DFT results

Crystal; Space group; System; Method; Remark; Highest Γ-point phonon frequency [cm^-1]
SrGa2O4; #62; -; r2SCAN+D3(BJ)-ATM; without LO-TO splitting; 641
In2BNP2; #8; uniaxially strained by -2.25% along [001], zero transverse strain; DFT-r2SCAN; without LO-TO splitting; 943
LuTiSbO6; #149; with the lattice vectors of LuHfSbO6; DFT-r2SCAN; without LO-TO splitting; 644
HgCd3ZnTe5; R3m; -; DFT-r2SCAN; without LO-TO splitting; 180
In3BN2As2; Cm; -; DFT-r2SCAN; without LO-TO splitting; 862
Pd5SnSe2; #139; biaxial ε_∥ = -1.5%, (001) plane; r2SCAN+D3(BJ); without LO-TO splitting; 233
CaSn2; P-3m1; +4.5% uniaxial strain along [11-20], other dimensions held; PET-OMat-S (machine-learned potential); without LO-TO splitting; 144
CeAg2In; Fm-3m; -; DFT-r2SCAN; without LO-TO splitting; 135